gamma-In<sub>2</sub>Se<sub>3</sub>
functional: r²SCAN+rVV10
B/G: 2.02
longitudinal wave speed c<sub>L</sub>: 2.94 km s⁻¹
shear wave velocity: 1.60 km s⁻¹
Debye sound velocity v<sub>D</sub>: 1.79 km s⁻¹
θ<sub>D</sub>: 174 K
amorphous limit of the lattice thermal conductivity: 0.36 W/m-K

Y<sub>2</sub>MgAg<sub>5</sub> [I4/mmm]
functional: DFT-r2SCAN
remark: metallic, and in good metals electrons carry most of the heat
B/G: 2.97
longitudinal wave speed c<sub>L</sub>: 3.86 km s⁻¹
shear wave velocity: 1.86 km s⁻¹
Debye sound velocity v<sub>D</sub>: 2.09 km s⁻¹
θ<sub>D</sub>: 226 K
amorphous limit of the lattice thermal conductivity: 0.56 W/m-K

Mo<sub>2</sub>CoIr<sub>5</sub> [Amm2]
functional: DFT-r2SCAN
remark: metallic, and in good metals electrons carry most of the heat
B/G: 1.87
longitudinal wave speed c<sub>L</sub>: 5.64 km s⁻¹
shear wave velocity: 3.15 km s⁻¹
Debye sound velocity v<sub>D</sub>: 3.51 km s⁻¹
θ<sub>D</sub>: 433 K
amorphous limit of the lattice thermal conductivity: 1.1 W/m-K

Eu<sub>2</sub>Ge [Pnma]
functional: DFT-r2SCAN
remark: metallic, and in good metals electrons carry most of the heat
B/G: 2.05
longitudinal wave speed c<sub>L</sub>: 2.82 km s⁻¹
shear wave velocity: 1.53 km s⁻¹
Debye sound velocity v<sub>D</sub>: 1.71 km s⁻¹
θ<sub>D</sub>: 164 K
amorphous limit of the lattice thermal conductivity: 0.34 W/m-K

BaInF₅ [P2₁/c, no. 14]
functional: DFT-r2SCAN
B/G: 2.18
longitudinal wave speed c<sub>L</sub>: 3.87 km s⁻¹
shear wave velocity: 2.06 km s⁻¹
Debye sound velocity v<sub>D</sub>: 2.31 km s⁻¹
θ<sub>D</sub>: 271 K
amorphous limit of the lattice thermal conductivity: 0.69 W/m-K

MoFeNi [C2/m]
functional: DFT-r2SCAN
remark: metallic, and in good metals electrons carry most of the heat
B/G: 3.24
longitudinal wave speed c<sub>L</sub>: 5.74 km s⁻¹
shear wave velocity: 2.69 km s⁻¹
Debye sound velocity v<sub>D</sub>: 3.02 km s⁻¹
θ<sub>D</sub>: 388 K
amorphous limit of the lattice thermal conductivity: 1.1 W/m-K

Sr<sub>2</sub>InGe [Amm2]
functional: DFT-r2SCAN
remark: metallic, and in good metals electrons carry most of the heat
B/G: 1.32
longitudinal wave speed c<sub>L</sub>: 3.96 km s⁻¹
shear wave velocity: 2.43 km s⁻¹
Debye sound velocity v<sub>D</sub>: 2.68 km s⁻¹
θ<sub>D</sub>: 250 K
amorphous limit of the lattice thermal conductivity: 0.48 W/m-K

YRh3 [P63/mmc]
functional: DFT-r2SCAN
remark: metallic, and in good metals electrons carry most of the heat
B/G: 2.61
longitudinal wave speed c<sub>L</sub>: 5.32 km s⁻¹
shear wave velocity: 2.68 km s⁻¹
Debye sound velocity v<sub>D</sub>: 3.01 km s⁻¹
θ<sub>D</sub>: 347 K
amorphous limit of the lattice thermal conductivity: 0.90 W/m-K

Y<sub>4</sub>CoCu<sub>3</sub> [Pmm2]
functional: DFT-r2SCAN
remark: metallic, and in good metals electrons carry most of the heat
B/G: 3.12
longitudinal wave speed c<sub>L</sub>: 4.07 km s⁻¹
shear wave velocity: 1.93 km s⁻¹
Debye sound velocity v<sub>D</sub>: 2.17 km s⁻¹
θ<sub>D</sub>: 234 K
amorphous limit of the lattice thermal conductivity: 0.58 W/m-K

C<sub>10</sub>H<sub>11</sub>NO<sub>3</sub>S [P-1]
functional: r²SCAN+rVV10
B/G: 1.96
longitudinal wave speed c<sub>L</sub>: 3.85 km s⁻¹
shear wave velocity: 2.12 km s⁻¹
Debye sound velocity v<sub>D</sub>: 2.37 km s⁻¹
θ<sub>D</sub>: 336 K
amorphous limit of the lattice thermal conductivity: 1.0 W/m-K

YScCS [R3m]
functional: DFT-r2SCAN
B/G: 1.43
longitudinal wave speed c<sub>L</sub>: 7.32 km s⁻¹
shear wave velocity: 4.41 km s⁻¹
Debye sound velocity v<sub>D</sub>: 4.88 km s⁻¹
θ<sub>D</sub>: 563 K
amorphous limit of the lattice thermal conductivity: 1.4 W/m-K

Ca<sub>2</sub>MnO<sub>4</sub> [Cmce]
functional: r²SCAN+U
B/G: 1.89
longitudinal wave speed c<sub>L</sub>: 8.04 km s⁻¹
shear wave velocity: 4.48 km s⁻¹
Debye sound velocity v<sub>D</sub>: 4.99 km s⁻¹
θ<sub>D</sub>: 658 K
amorphous limit of the lattice thermal conductivity: 1.9 W/m-K

Mn<sub>3</sub>Co<sub>4</sub>Ge [I4/mmm]
functional: DFT-r2SCAN
remark: metallic, and in good metals electrons carry most of the heat
B/G: 1.78
longitudinal wave speed c<sub>L</sub>: 6.50 km s⁻¹
shear wave velocity: 3.69 km s⁻¹
Debye sound velocity v<sub>D</sub>: 4.10 km s⁻¹
θ<sub>D</sub>: 541 K
amorphous limit of the lattice thermal conductivity: 1.5 W/m-K

Na<sub>3</sub>Ca<sub>2</sub>AuO<sub>6</sub> [C2/m]
functional: DFT-r2SCAN
B/G: 1.73
longitudinal wave speed c<sub>L</sub>: 5.46 km s⁻¹
shear wave velocity: 3.12 km s⁻¹
Debye sound velocity v<sub>D</sub>: 3.47 km s⁻¹
θ<sub>D</sub>: 442 K
amorphous limit of the lattice thermal conductivity: 1.2 W/m-K

Ca<sub>3</sub>MgIn<sub>2</sub> [Cmmm]
functional: DFT-r2SCAN
remark: metallic, and in good metals electrons carry most of the heat
B/G: 1.63
longitudinal wave speed c<sub>L</sub>: 4.17 km s⁻¹
shear wave velocity: 2.42 km s⁻¹
Debye sound velocity v<sub>D</sub>: 2.68 km s⁻¹
θ<sub>D</sub>: 260 K
amorphous limit of the lattice thermal conductivity: 0.53 W/m-K

V<sub>2</sub>Al<sub>5</sub> [P4/mbm]
functional: DFT-r2SCAN
remark: metallic, and in good metals electrons carry most of the heat
B/G: 1.27
longitudinal wave speed c<sub>L</sub>: 7.78 km s⁻¹
shear wave velocity: 4.82 km s⁻¹
Debye sound velocity v<sub>D</sub>: 5.32 km s⁻¹
θ<sub>D</sub>: 628 K
amorphous limit of the lattice thermal conductivity: 1.5 W/m-K